Within r²SCAN+rVV10, Ag₂Ba₆Ni [Amm2] is found to have an atomic volume of 38.5 Å³/atom.
Sr2Sn [Pnma] was studied in G0W0 from r²SCAN, with spin-orbit coupling where it matters, at 300 K, where its p-type DOS effective mass m_d* at the G₀W₀ level equals 0.73 m0.
CaPt₅Si₂ [Immm] was studied in r²SCAN, where its calculated band-gap energy equals 0.00 eV.
Within TASK, Cd₃Mg₂Se₅ [Cmc2₁] is found to have a calculated TASK lowest direct band gap minus fundamental band gap of 0.00 eV.
AgGaTe₄Zn₂ [I4̄2m] was studied in HSE06+D3, where its calculated band-gap energy equals 1.87 eV.
Within r²SCAN, CsCl-type RhZn (spin-orbit: if heavy) is found to have a r2SCAN resistivity of a square wire of width 8 nm at 300 K, including any spin-orbit correction of 15.2 uOhm cm.
Within r²SCAN, Zr3P [P42/n] is found to have a crystallographic density D_x of 6.41 g/cm3, a formation energy ΔE_cp relative to the most competing phases of -49 meV/atom, an E_coh of 6.06 eV per atom and a N(E_F) of 0.72 per eV per atom.
HfO₈Zr₃ [P1] was studied in r²SCAN+rVV10, where its magnetization M equals 0.00 μB per atom.